Computed values

Task: estimate the r2SCAN+rVV10 result for BiTe (bismuth telluride) (#166).
Answer: ratio of the second-greatest to the greatest of the three principal plasma energies 1, share of sunlight that a flat surface absorbs 6 %, plasmonic quality −ε1/ε2 at 350 nm 4.31, reflectance at 350 nm 86 % and contrast of the reflectance between polarisations at 350 nm 1 points